DFT results

Task: estimate the DFT-HSE06 result for the Hf₄CN (100) surface (I4₁md) (7.5 Å thick film).
Answer: work function Φ 3.56 eV

Q: What does HSE12s give for the In₂Al₂NP₃ (11-20) surface (P3m1) (7.7 Å thick film)?
A: The theoretical minimum vertical band gap is 1.910 eV.

Task: estimate the mBEEF result for substitutional Te on the At site in BiSAt (P2₁/m) (1/8 substitution).
Answer: cell spin magnetic moment 0.997 μ_B and maximum atom-resolved spin moment 0.247 μ_B

Q: What does DFT-PBEsol give for ordered Mg₀.₅Zn₀.₅Se (Cm)?
A: The relative permittivity ε_r (electronic contribution, averaged over directions) is 5.909 and the isotropically averaged refractive index n(λ → ∞) is 2.431.

Q: What does DFT-r2SCAN give for substitutional Co on the Fe site in Hf₂FeIn (P4/mmm) (25% Co doping)?
A: The density of states within about 0.4 eV of the Fermi energy is 0.683 states/eV per atom, the spin polarization P close to the Fermi level is 11.49 % and the maximum atom-resolved spin moment is 1.313 μ_B.

Q: What does DFT-PBEsol give for the In₂TiF₆ (010) surface (C2/m) (3.8 Å thick film)?
A: The surface formation energy is 0.15 J/m^2.

Task: estimate the DFT-r2SCAN result for ordered Sn₀.₇₅Ge₀.₂₅C (P-43m).
Answer: density 6.599 g/cc, average nearest-neighbor distance ⟨d_NN⟩ 2.081 Å, unit-cell edge length a 4.932 Å, average distance between Ge and its 4 nearest neighbours 2.024 Å and average distance between C and its 4 nearest neighbours 2.138 Å

Task: estimate the DFT-r2SCAN result for the Sc₄RuCo (100) surface (I422) (9.4 Å thick film).
Answer: work function Φ 2.54 eV

Q: What does MS-PBEl give for the LaAuAs (11-20) surface (P3m1) (11.0 Å thick film) (remark: doubtful: it includes the strain energy of another functional's geometry)?
A: The surface formation energy is 0.81 J/m^2.

Task: estimate the SOGGA result for substitutional C on the N site in Ti₂ZnN MAX phase (1/8 substitution).
Answer: density of states within about 0.4 eV of the Fermi energy 0.563 states/eV per atom

Q: What does r²SCAN+D3(BJ) give for a neutral Ga vacancy defect (site 1 of 4) in ordered In₀.₅Ga₀.₅Se₀.₁₂₅Te₀.₈₇₅ (Pm) (32-atom host supercell, chemical potentials taken from the elemental phases)?
A: The formation enthalpy is 1.85 eV.

Task: estimate the DFT-r2SCAN result for the Fe₃PtPd₂ (110) surface (Pmmm) (4.3 Å thick film).
Answer: work function Φ 4.75 eV

Task: estimate the MS2 result for Ca2AgGaSe4 (I-42m) (remark: doubtful: it includes the strain energy of another functional's geometry).
Answer: formation energy per atom -1.09 eV atom⁻¹

Q: What does SG4 give for substitutional Sb on the Ti site (12-fold site) in Ti₅Te₄ (I4/m) (1/15 substitution)?
A: The density of states within about 0.4 eV of the Fermi energy is 0.755 states/eV per atom.

Q: What does DFT-HSE06 give for the ordered Cd₀.₄Hg₀.₂Zn₀.₄Se (11-20) surface (R3m) (4.2 Å thick film)?
A: The ionisation energy is 6.26 eV.

Task: estimate the PBEsol+DMFT result for substitutional Au on the Pd site in PdNi₇ (P4/mmm) (25% Au doping).
Answer: largest paramagnetic-state d-shell local moment at long times 0.398 μ_B and maximum short-time (τ = 0) d-shell moment 1.046 μ_B

Task: estimate the DFT (LDA) result for Pd3Cu (P63/mmc).
Answer: bulk modulus B 217 GPa

Q: What does MVS give for the (110) surface of VWCr2 (Fm-3m) (8.3 Å film)?
A: The work function Φ is 4.93 eV.

Q: What does r²SCAN+SOC give for substitutional Sr on the La site (15-fold site) in La₃Cu (Pnma) (1/24 substitution)?
A: The density of states within about 0.4 eV of the Fermi energy is 1.182 states/eV per atom.

Task: estimate the N12 result for the (110) surface of BaLa8Ir4 (C2/m) (12.3 Å film).
Answer: work function Φ 2.30 eV

Q: What does DFT-r2SCAN give for substitutional Si on the Bi site in LaPd₆Bi (P4/mmm) (1/4 substitution)?
A: The ΔE_sub is -0.24 eV.

Task: estimate the optB86b-vdW result for a neutral Ni vacancy defect (site 2 of 3) in ScNi₇ (P-6m2) (24-atom host supercell).
Answer: density of states within about 0.4 eV of the Fermi energy 1.387 states/eV per atom, spin polarization P close to the Fermi level -31.00 %, cell spin magnetic moment 5.652 μ_B and maximum atom-resolved spin moment 0.385 μ_B

Q: What does PBEsol+DMFT give for substitutional Ti on the Sc site in ScBiSe₃ (R3m) (25% Ti doping)?
A: The largest paramagnetic-state d-shell local moment at long times is 0.973 μ_B and the maximum short-time (τ = 0) d-shell moment is 1.540 μ_B.

Task: estimate the HSE03 result for the (101) surface of MgYSc4 (P4/mmm) (9.6 Å film).
Answer: theoretical band gap 0.00 eV

Task: estimate the DFT-r2SCAN result for NiCu₃ (I4/mmm).
Answer: density of states within about 0.4 eV of the Fermi energy 0.559 states/eV per atom

Task: estimate the DFT-HSE06 result for Ti₄CoIr₃As₄ (P-43m).
Answer: formation energy per atom -1.01 eV atom⁻¹

Task: estimate the DFT-PBEsol result for YNiCuZn (R3m).
Answer: density of states within about 0.4 eV of the Fermi energy 0.565 states/eV per atom

Q: What does DFT-r2SCAN give for substitutional Hg on the Al site in La₂ScAlO₆ (P2₁/c) (1/4 substitution)?
A: The cell spin magnetic moment is 1 μ_B and the maximum atom-resolved spin moment is 0.272 μ_B.

Task: estimate the DFT-r2SCAN result for substitutional O on the N site (site 4 of 4) in InGa₃Al₂N₆ (Pmm2) (4.17% O doping).
Answer: unit-cell edge length a 3.205 Å, cell length b 9.700 Å, lattice constant c 4.534 Å, avg. dopant–NN distance (4 neighbors) 2.016 Å and ΔV_atom/V_atom 0.767 %

Q: What does HSE12 give for Pb₄SnSTe₄ (C2/m)?
A: The theoretical largest gap near E_F is 0.909 eV and the theoretical energy of the lowest unoccupied state relative to the highest occupied state is 0.909 eV.

Q: What does MEAM (force field) give for the Fe₂Co₂Ni (100) surface (I4mm) (4.9 Å thick film)?
A: The surface formation energy is 2.19 J/m^2.

Task: estimate the WC result for the Zr₆Ru₅Pd (001) surface (Immm) (13.8 Å thick film).
Answer: work function Φ 3.66 eV